Li2AgAl (space group F-43m, #216), (110) face, 8.8 Å thin film / DFT-PBE (remark: doubtful) / DOS near E_F (about ±0.2 eV) 0.311 states/eV per atom
RhPtO4 (space group Cmmm, #65), (010) face, 6.4 Å thin film / DFT-PBE / DOS near E_F (about ±0.2 eV) 0.657 states/eV per atom
half-Heusler LuPtBi, (110) face, 4.6 Å thin film / DFT-PBE (remark: doubtful) / DOS near E_F (about ±0.2 eV) 0.183 states/eV per atom
β-LiPb (space group Pm-3m, #221), (110) face, 12.6 Å thin film / DFT-PBE (remark: doubtful) / DOS near E_F (about ±0.2 eV) 0.290 states/eV per atom